Ag2Mg13 (P-1), indium atom occupying a silver lattice site, 1 of 6 replaced | PBEsol+D3(BJ) (remark: doubtful: it includes the strain energy of another functional's geometry) | substitution energy 0.20 eV
MgCa2AsSb (Cmc2_1), sodium atom occupying a calcium lattice site (9-fold site), 1 of 12 replaced | PBEsol | substitution energy 1.84 eV
ZnGaInO4 (R3m), lead atom occupying an indium lattice site, 1 of 4 replaced | LDA (remark: doubtful: it includes the strain energy of another functional's geometry) | substitution energy 2.31 eV
Mo6NbTa (P4/mmm), chromium atom occupying a niobium lattice site, 1 of 4 replaced | r2SCAN+rVV10 | substitution energy 1.03 eV
NiRh4Sr2Sb3 (C222), silver atom occupying a rhodium lattice site (site 2 of 3), 1 of 12 replaced | PBEsol | substitution energy 1.11 eV
Hg3AsS4Br (P63mc), In substituting for Hg, 1 in 12 | HSE06 (remark: doubtful: it includes the strain energy of another functional's geometry) | substitution energy 0.25 eV
PbTe3 (P4/nmm), aluminum atom occupying a lead lattice site, 1 of 8 replaced | PET-OMat-S (machine-learned potential) | substitution energy 0.12 eV
W3TaS3Se5 (P1), rhenium atom occupying a tungsten lattice site (next to 1 S and 5 Se), 1 of 6 replaced | r2SCAN+D3(BJ) | substitution energy 0.89 eV
Rb2KRhF6 (Fm-3m), Ag substituting for K, 1 in 4 | r2SCAN | substitution energy 3.75 eV
CoTiGe (P31m), palladium atom occupying a germanium lattice site (next to 3 Co and 6 Ti), 1 of 9 replaced | r2SCAN (remark: doubtful: the reference from which the result counts may be unsound) | substitution energy 0.90 eV
In4CuAg (Cccm), lithium atom occupying a copper lattice site, 1 of 6 replaced | r2SCAN | substitution energy -0.57 eV
ZrNi5Si (P4/mmm), Pt substituting for Ni (12-fold site), 1 in 20 | HSE06 | substitution energy -1.10 eV